formula & space group & theory & remark & excess enthalpy over a mechanical mixture of P4/mmm MnFe2ZnN and P4/mmm MnFe2MgN [meV per atom] \\
\hline
ZnMgFe4Mn2N2 & #139 & optB86b-vdW+SOC & doubtful: it includes the strain energy of another functional's geometry & 4.137 \\